First-principles data

According to transition-state theory on rev-vdW-DF2//r2SCAN+rVV10, the reaction Hf(OtBu)4 → Hf(OtBu)3* + OtBu* (Hf(OtBu)4 = tetrakis(tert-butoxo)hafnium) at a full inhibitor layer of 3-hexyne (bound by hexyne → C6H9* + ½ H2; 3.4 per nm²), less one molecule per cell, on bare W(110) (1.48 nm² cell, gas at 10 Pa) (remark: not checked against measurements; its electronic state is in doubt; the product can fall back, so it assumes a further step that takes 1 s; with estimated vibrations) has a lg(r_net / s⁻¹) per site, competing pathways excluded, T = 150 °C of -31.3, a lg(r_net / s⁻¹) per site, competing pathways excluded, T = 250 °C of -29.4 and a lg(r_net / s⁻¹) per site, competing pathways excluded, T = 350 °C of -28.2.
According to r2SCAN+rVV10, a Si dangling bond backed by two Si and one O near the SiO2/Si0.75Ge0.25(001) interface, with the Si0.75Ge0.25 strained to Si (0.7 Å into the Si0.75Ge0.25 from interface 2, total charge 0, reaction: Si• + H2O → Si-OH + H) (remark: one path at one site in one model; the released atom ends up bonded, not free; not checked against measurements) has an initial-state energy on the reaction path, measured from the bare neutral dangling bond and isolated H2O of 0.60 eV, a ΔETS vs. DB⁰ + H2O(g) of 0.68 eV and an energy of the final state with respect to the neutral dangling bond plus free H2O of -0.49 eV.
At the PBEsol level, YPt2In [P63/mmc] (r2SCAN structure) shows a ρλ along the a axis at constant λ of 12.2 ×10⁻¹⁶ Ω m², a c-axis ρ₀λ figure of merit in the constant-mean-free-path approximation of 17.0 ×10⁻¹⁶ Ω m² and a product of bulk resistivity and electron mean free path ρ0λ (constant λ, conductivity averaged over directions) of 13.5 ×10⁻¹⁶ Ω m².
At the r²SCAN level, an O atom (bonded to 4 In; 3.97 Å from the defect) at interstitial H (charge -1; as a hydroxyl; nearest metals Ga at 2.4 Å, In at 2.7 Å, In at 2.9 Å, Zn at 2.9 Å and In at 3.1 Å) in amorphous In-Ga-Zn oxide (In:Ga:Zn = 2:1:1) (remark: not checked against measurements; a learned potential made the glass; the structure isn't a minimum in HSE06; it may ionize in a larger cell; metals trap two of the electrons, and in HSE06 such forms are almost never as stable as charge +1; includes a lasting rearrangement of the glass; without the cell's charged background, about 0.2 eV higher per unit of positive charge; with the core hole its sign may differ) shows an initial-state chemical shift of the O 1s binding energy from its mean in the defect-free film of -0.36 eV and an initial-state contribution to the O 1s binding energy shift, referenced to the same atom with no defect present of 0.03 eV.
According to HSE06-D3(BJ)//r2SCAN+rVV10, the reaction MoCl5 → MoCl4* + Cl* at a full inhibitor layer of 3-hexyne (bound by hexyne + H* → C6H11*; 2.7 per nm²) on amorphous TiO2 with 4.1×10¹⁴ OH/cm² (supercell area of 1.46 nm²) (remark: not checked against measurements; from a constrained structure, not a true saddle; its electronic state is in doubt; one patch of a glass that a learned potential made) has an ETS − E(separated reactants) of -0.09 eV, an activation energy from the adsorbed state of 1.21 eV and an increase in TS energy caused by the inhibitor, relative to the uninhibited surface, each at its best site of 1.48 eV.
According to HSE06 on r2SCAN geometries, an O atom (of a hydroxyl; neighbours Zn at 2.16 Å (which has 6 O), In at 2.19 Å (5 O), Zn at 2.28 Å (5 O); H at 0.974 Å; 0.97 Å from the defect) at interstitial H (charge -1; as a hydroxyl; nearest metals Zn at 2.5 Å, Zn at 2.5 Å, Zn at 2.6 Å, In at 2.7 Å and In at 2.7 Å) in amorphous mixed oxide of indium, gallium and zinc in the atomic proportions 2:1:3 (remark: such values missed their lab check; a learned potential made the glass; metals trap two of the electrons, and in HSE06 such forms are almost never as stable as charge +1; includes a lasting rearrangement of the glass) has a ¹⁷O quadrupolar coupling constant C_Q of -5.85 MHz and an asymmetry parameter η of the electric field gradient tensor of 0.60.
According to CCSD(T)//ωB97X-D3(BJ), the gas-phase reaction HN(CH3)2 + cyclo[OSiH2OSiH2OSiH2] → CH3N(CH3)SiH2OSiH2OSiH2OH (second reactant: a molecular model of a siloxane ring of three Si; surface modeled: silica) (remark: not checked against measurements) has a ΔHr(T = 298 K) of 14.1 kJ/mol.
According to HISS, Se substituting for O in m-HfO2 (3-coordinate O site, mean O–Hf bond length 2.08 Å, spin-only moments 1 μB (charge +3) and 0 μB (charge +2)) (remark: it has rearranged away from the named sites; one charge is never the lowest (negative U); such values missed their lab check) has an emission FWHM at 0 K for electron capture in charge state +3 of 0.47 eV.